Simulation summary

formula & symmetry & case & method & remark & result \\
\hline
GeMnPd & P$\bar{6}$2m, no. 189 & double counting: fixed, kelvin: 600, wavelength: 633 & r2SCAN+DMFT at 600 K with a fixed double counting, paramagnetic, from the conductivity under 0.5 eV & - & DMFT plasma energy from the partial conductivity sum rule with a cutoff of 0.5 eV 3.79 eV \\
F$_{6}$NO$_{2}$Pt & Cmmm, no. 65 & - & HSE06 & - & computed band gap E$_{g}$ 1.4 eV \\
ZrPd2Cu & I4/mmm & - & isotropic Eliashberg theory in r2SCAN & - & superconducting critical temperature T$_{c}$ (isotropic Migdal–Eliashberg, r2SCAN, with any spin–orbit coupling correction) 0.0 K \\
ordered Mg$_{0.5}$Zn$_{0.5}$Ga & P4/mmm, no. 123 & - & r²SCAN & - & logarithmic average phonon frequency ω$_{log}$ in r2SCAN 11.0 meV; λ$_{L}$ (clean limit, r2SCAN) 25 nm; coherence length ξ of the defect-free superconductor calculated with the r2SCAN functional 363 nm; spread of SC gap Δ(k) over the FS, r2SCAN 29 %; product λ⟨ω²⟩ of EPC constant and mean square phonon frequency 138.3 meV² \\
Mn4RuGa5 & P4/mmm & (110) surface & r²SCAN & - & surface energy σ 1.2 J m⁻² \\
FOTi & P4/mmm, no. 123 & wavelength: 633, thickness: 10 & r²SCAN & - & absolute reflectance anisotropy between polarizations at 633 nm 61 points \\
MnO$_{6}$Si$_{2}$Zn & C2/c, no. 15 & (110) facet & r2SCAN+U & - & surface energy σ 0.9 J m⁻² \\
β-BaO$_{7}$Si$_{2}$V & - & - & r2SCAN+U & - & mean atomic volume 13 Å3/atom \\
HoTaC2 & R-3m & wavelength: 633, thickness: 10 & PBEsol & - & spectrally averaged (400–700 nm) volume-normalised absorption of a small nanosphere in water 17.1 μm² per μm³; spectrally averaged (700–1350 nm) volume-normalised absorption of a small nanosphere in water 5.82 μm² per μm³; mean imaginary relative permittivity ε″ due to interband transitions in the 800–2500 nm range 30.4 \\
InSnS3 & R-3 & (0001) surface & r2SCAN+rVV10 & - & E$_{vac}$ − E$_{VBM}$ 6.0 eV \\
Ca$_{2}$NiPd$_{2}$ & Immm, no. 71 & (011) facet, no spin & r²SCAN & - & surface energy σ 1.0 J m⁻² \\
Li2BaPb3 & P6/mmm & - & r²SCAN & - & shear modulus 16 GPa; E 40 GPa \\
Pb5ZrTi4O15 & Cmm2 & gap: own & r2SCAN, with independent particles & - & maximum principal long-wavelength index of refraction 2.48; effective single-oscillator energy 6.5 eV \\
ordered CdGe$_{0.5}$Si$_{0.5}$P$_{2}$ & I$\bar{4}$, no. 82 & gap: HSE06, wavelength: 193, period: 100, width: 30, height: 150 & an index that was given by hand & with an index that was given by hand & polarization extinction ratio (PER) of the wire grid at 193 nm 18.2 dB; WGP transmittance at 193 nm 29 %; film refractive index at 193 nm 1.49; k$_{film}$(193 nm) 2.01 \\
LiLuO$_{8}$W$_{2}$ & P2/c, no. 13 & - & BSE on r2SCAN & - & O K-edge linear dichroism 2.45 Mb; Bethe-Salpeter exciton binding energy E$_{b}$ of the first O 1s absorption peak 1.4 eV \\
MgO$_{3}$Te & Pbca, no. 61 & - & HSE06 & - & computed minimum direct energy gap 5.09 eV \\
N$_{2}$V$_{3}$ & R$\bar{3}$c, no. 167 & - & r²SCAN & - & rms Fermi velocity 2.44 10⁵ m/s; plasma frequency for light polarized along a 3.36 eV; ω$_{p}$ (E ∥ b) 3.36 eV; plasma frequency along the c axis 3.50 eV \\
C$_{2}$GeTi$_{3}$ MAX phase & - & - & r²SCAN & - & hyperbolic window width ΔE 0.00 eV; C* 3; CIE L* 76.1; a* value -1; CIE b* 3; lowest principal plasma energy 3.82 eV \\
Tm5Rh4Ge10 & P4/mbm & - & r²SCAN & 4f moments left out & magnetic moment per atom 0.0 μ_B/atom \\
HfZr5C5 & Cm & - & Meep, on r2SCAN & - & polarization extinction ratio (PER) of the wire grid at 248 nm 39.2 dB; WGP transmittance at 248 nm 43 % \\
BaMgO$_{5}$Y$_{2}$ & Pnma, no. 62 & (210) facet & r²SCAN & - & surface energy σ 1.3 J m⁻² \\
AsCuHfSi & P4/nmm, no. 129 & - & anisotropic Eliashberg theory in r2SCAN & - & Tc within anisotropic Migdal-Eliashberg theory at the r2SCAN level 0.0 K \\
BeLi$_{2}$S$_{4}$Si & Pc, no. 7 & - & r²SCAN & - & mean atomic volume 18 Å3/atom \\
Cu$_{6}$O$_{8}$Sc & Fm$\bar{3}$m, no. 225 & - & r2SCAN+U & - & shear modulus 44 GPa; E 121 GPa \\